Computed values

| Crystal | Symmetry | System | Functional | Remark | Result |
|---|---|---|---|---|---|
| Σ33 (118)[1-10] symmetric tilt grain boundary in bcc W | - | - | r2SCAN | this method missed its lab check | γ$_{GB}$ 2.571 J/m2; excess volume per area, ΔV/A 0.30 Å |
| anatase-phase TiO$_2$ with 1 Mg substituted for Ti and 1 O atom removed in a cell of 16 formula units | - | min-energy config. found, stress = 0, SG Pm | r²SCAN+rVV10 | not checked against measurements | O contribution to the valence band maximum 0.96; fractional contribution of titanium to the conduction band edge 0.97 |
| Mg-substituted polar orthorhombic HfO$_2$ with Mg on 3.12% of cation sites and 1.56% of the O sites vacant to compensate it | - | (001) layer strained biaxially by -2%, random alloy modelled by a single Hf$_{31}$MgO$_{63}$ SQS, no domain walls, long axis as 1 and polarization direction as 3, fluorite taken as the nonpolar reference | r²SCAN+rVV10 | not checked against measurements | elastic constant C$_{11}$ 461 GPa; elastic constant C$_{22}$ 414 GPa; elastic constant C$_{33}$ 437 GPa; elastic constant C$_{23}$ 155 GPa; elastic constant C$_{13}$ 144 GPa; elastic constant C$_{12}$ 202 GPa |
| a-InGaZnO$_4$ obtained at a quenching rate of 270 K ps⁻¹ | - | H atom (neighbours Zn at 1.74 Å (which has 4 O), In at 2.06 Å (5 O); nearest O at 2.33 and 2.42 Å) with the most spin in its sphere at interstitial H (charge 0; as H on metal; nearest metals Zn at 1.7 Å, In at 2.1 Å, Ga at 2.7 Å, Zn at 2.8 Å and Ga at 3.0 Å) | LAK on r²SCAN geometries | a learned potential made the glass; the structure isn't a minimum in HSE06; this form is never the stable one in HSE06 | ¹H a$_{iso}$ 698 MHz; principal hyperfine parameter A$_{ii}$ of ¹H (smallest in magnitude) 695 MHz; A$_{mid}$(¹H) (hyperfine principal value of intermediate magnitude) 697 MHz; largest-magnitude eigenvalue of the ¹H hyperfine matrix 702 MHz |
| Si-doped monoclinic Hf$_{0.5}$Zr$_{0.5}$O$_2$ (P21/c) with 6.25% of cation sites substituted | - | in-plane cell vectors of the polar phase's (001) plane scaled by -3% biaxial strain, own orientation of lowest energy, one special quasi-random Hf$_{15}$Zr$_{15}$Si$_2$O$_{64}$ cell | PBEsol | not checked against measurements; the monoclinic phase is strongly distorted | smallest pseudocubic lattice constant 4.867 Å; intermediate pseudo-cubic cell parameter 5.124 Å; long-axis lattice parameter of the pseudocubic cell 5.434 Å |
| amorphous In-Ga-Zn-O (In:Ga:Zn = 2:1:1) | - | H atom (neighbours Zn at 1.73 Å (which has 4 O); nearest O at 2.36 and 2.38 Å) with the most spin in its sphere at interstitial H (charge 0; as H on metal; nearest metals Zn at 1.7 Å, In at 2.5 Å, Ga at 2.6 Å, In at 2.7 Å and In at 2.7 Å) | LAK on r²SCAN geometries | a learned potential made the glass; this form is never the stable one in HSE06 | ¹H a$_{iso}$ 810 MHz; principal hyperfine parameter A$_{ii}$ of ¹H (smallest in magnitude) 809 MHz; A$_{mid}$(¹H) (hyperfine principal value of intermediate magnitude) 810 MHz; largest-magnitude eigenvalue of the ¹H hyperfine matrix 812 MHz |
| surface decomposition of PH$_2$* to PH* + H* on the Al termination of RuAl(100) | - | - | harmonic transition-state theory on r²SCAN+rVV10//rev-vdW-DF2 | the same calculation in rev-vdW-DF2 missed its lab check on barriers; the saddle has no imaginary mode on a rigid slab | log10 k$_{fwd}$ (s⁻¹) at 200 °C 8.4; log10 k$_{fwd}$ (s⁻¹) at 300 °C 9.1; log10 k$_{fwd}$ (s⁻¹) at 400 °C 9.7; common logarithm of the rate constant of the back reaction in s⁻¹ per site, at 300 °C and unit coverages 9.2 |
| β-Si3N4(0001) with 6.0 OH and 6.0 NH per nm² | - | reaction N-H* + RuO4 → N-RuO3(OH)*, 1.50 nm² cell | HSE06-D3(BJ)//r²SCAN+rVV10 | r2SCAN+rVV10 missed its lab check on barriers; a lower path may exist; the slab has a lower form | transition-state energy relative to the adsorbed state 2.46 eV; transition-state energy referenced to the reactants at infinite separation 1.97 eV |
| MoOF$_2$* dissociation to MoOF* + F* at the (111) surface of molybdenum | - | - | RPBE//rev-vdW-DF2 | this method puts whole depositions too far uphill | reaction energy for separately adsorbed reactants and products -0.03 eV |
| substitutional carbon on the silicon site in the vicinity of the polar-face 4H-SiC/SiO$_2$ interface | - | within the 4H-SiC layer, 1.4 Å from its C-polar (000$\bar{1}$) face adjoining SiO$_2$ at interface 2, site bonded to 4 C | HSE06 | one site in one model; one charge is only metastable; this method missed its lab check; includes rebonding | Franck–Condon level for +1 → 0 above the valence band top of 4H-SiC 1.78 eV; lattice relaxation energy following the vertical +1 → 0 transition 1.85 eV; mass-weighted displacement ΔQ between charge states +1 and 0 3.8 amu^½ Å |
| SiMe2(NMe2)2 adsorbed on TiN(111), with a full layer of O in the places of the next N, and H on one O in three | - | coverage 1.08 per nm², reacted: SiC6H19N2 (with H from the surface, unbound) | rev-vdW-DF2 | not checked against measurements; an idealized termination; other products may be lower | reaction energy for chemisorption from the gas, with reaction at the surface (negative = exothermic) -1.16 eV |
| interface model of orthorhombic HfO$_2$(100) on a-Al$_2$O$_3$ | - | Hf atom (bonded to 6 O at 2.01 to 2.14 Å; 1.6 Å into the orthorhombic HfO2 from the interface) in a stack | HSE06 ΔSCF | atoms' shifts narrowly missed their lab check; one small model of the interface; the frozen core made Hf's shifts 21% too large in test molecules | Hf 4f binding energy minus its mean value inside the orthorhombic HfO$_2$ -0.30 eV |
| clean Si$_{0.5}$Ge$_{0.5}$(001)-(2×1) at the in-plane lattice constant of Si (−2.0% strain) | - | reaction PH3(g) → PH2* + H* (dissociative adsorption) at the two atoms of one dimer (bare Ge and bare Ge), 2.36 nm² slab cell | RPBE//r²SCAN+rVV10 | r2SCAN+rVV10 missed its lab check on barriers; one random arrangement of the alloy | apparent barrier referenced to separated reactants 0.54 eV; reverse activation energy 1.34 eV |
| Pb-substituted polar orthorhombic ZrO$_2$ with Pb on 9.38% of cation sites and 4.69% of the O sites vacant to compensate it | - | cell relaxed to zero stress, single Zr$_{29}$Pb$_3$O$_{61}$ SQS, all units switched together through Pbcm, oxygen penetrating the cation planes | r²SCAN+rVV10 | this method missed its lab check; real films switch at far lower fields | intrinsic E$_c$ from the steepest slope of the path (forward) 12.1 MV/cm; intrinsic coercive field from the maximum slope of the switching path, backward 13.3 MV/cm |
| single boron solute atom on a substitutional site 3.8 Å below the (100) surface of iridium | - | relaxed B position: off-site | BEEF-vdW on rescaled rev-vdW-DF2 geometries | the same calculation in rev-vdW-DF2 missed its lab check on pure metals; the real surface reconstructs, unlike this one | substitutional incorporation energy (B source: gaseous BH$_3$ minus 3/2 H$_2$, Ir sink: crystalline Ir) 0.73 eV |
| gas-phase reaction RhCp(C2H4)2 + H2 → RhH(C2H4)2 + CpH | - | - | ωB97M-V//PBE0-D3(BJ) | not checked against measurements | ΔrH(298 K) 166.3 kJ/mol; Gibbs free energy of reaction at 298 K and 1 bar 148 kJ/mol; Gibbs free energy of reaction at 500 K and 1 bar 135 kJ/mol; Gibbs free energy of reaction at 700 K and 1 bar 124 kJ/mol |
| antipolar o-ZrO$_2$ (001) film (Pbca, freestanding, 6 cation layers thick) | - | hkl for a 10.1 × 5.3 × 5.1 Å cell, ε$_{biax}$ = +1.5%, bare | r²SCAN+rVV10 | not checked against measurements; the k-mesh can miss a band edge | E$_{vac}$ − E$_{CBM}$(bulk) averaged over both faces 4.02 eV |
| the reaction Al(CH3)2ClI* → Al(CH3)ClI* + CH3* on Al/Sc-terminated Al3Sc(111) | - | - | optB88-vdW//rev-vdW-DF2 | this method puts whole depositions too far uphill | reaction energy for separately adsorbed reactants and products -0.30 eV |
| gaseous LuF⁺ | - | doublet, cation of: lutetium monofluoride | ωB97X-D3(BJ) | - | net Hirshfeld charge on the Lu atom 1.26 e; net Hirshfeld charge on the F atom -0.26 e; Hirshfeld atomic spin population of lutetium 0.99; Hirshfeld atomic spin population of fluorine 0.01 |
| cubic RuTi | Pm$\bar{3}$m, no. 221 | Co dopant on a Ti site | PBEsol on r²SCAN geometries | not checked against measurements | Co impurity formation energy, referenced to bulk Co and bulk Ti 2.25 eV |
| perovskite-phase KNbO$_3$ | - | fully relaxed, R3m, pseudocubic setting, a ≤ b ≤ c | PBEsol | the same calculation in r2SCAN+rVV10 missed its lab check; the cell is polar, so this may be a frozen ferroelectric's response; one mode may be slightly unstable | soft phonon frequency for polarization along a 203 cm-1; soft-mode frequency (E ∥ b) 202 cm-1; soft phonon frequency for polarization along c 202 cm-1; soft-mode share of the a-axis lattice permittivity 0.70; soft-mode share of the b-axis lattice permittivity 0.54; fraction of the c-axis ionic permittivity due to the soft mode 0.54 |
| gaseous cyclo[C(CH2CH3)CH2CH2CHCHCH] | - | 10 Pa in 100 Pa N$_2$ | unimolecular rate theory on ωB97M-V//PBE0-D3(BJ) | this method missed its lab check on main-group rates; faster routes may be missing | log10 of an upper bound on the summed rates of all one-step unimolecular decomposition channels in s⁻¹ at 100 °C -21.5; log10 of an upper bound on the summed rates of all one-step unimolecular decomposition channels in s⁻¹ at 200 °C -13.0; log10 of an upper bound on the summed rates of all one-step unimolecular decomposition channels in s⁻¹ at 300 °C -7.4; log10 of an upper bound on the summed rates of all one-step unimolecular decomposition channels in s⁻¹ at 400 °C -3.4; temperature where the upper bound to the summed rate of one-step unimolecular decomposition pathways equals 0.01 s⁻¹ 445 °C |
| amorphous In-Ga-Zn-O (In:Ga:Zn = 1:1:2) | - | O atom (bonded to 1 In and 2 Ga; 2.95 Å from the defect) at interstitial H (charge +1; as a hydroxyl; nearest metals Zn at 2.6 Å, In at 2.6 Å, In at 2.8 Å, Zn at 2.8 Å and Ga at 3.0 Å) | LAK on r²SCAN geometries | such values missed their lab check; a learned potential made the glass | ¹⁷O NMR quadrupolar coupling parameter C_Q 4.58 MHz |
| a-SiO$_2$ with a surface OH coverage of 4.1 per nm² | - | tetrakis(dimethylamido)hafnium adsorbed on a full inhibitor layer of butanoic acid (bound by nPrCOOH + OH* → C4H7O2* + H2O; 3.4 per nm²), less one molecule per cell,, 1.45 nm² surface unit cell, gas-phase pressure of 10 Pa | transition-state theory on HSE06-D3(BJ)//r²SCAN+rVV10 | not checked against measurements; one patch of a glass that a learned potential made; the slab has a lower form; with estimated vibrations | base-10 logarithm of the equilibrium fractional coverage of the intact adsorbate at 250 °C, without reactions -10.5 |